Computed values

DFT (PBEsol) predicts that Zn2AgF5 (space group Cmcm, no. 63) has a volume of 12.9 Å³ per atom.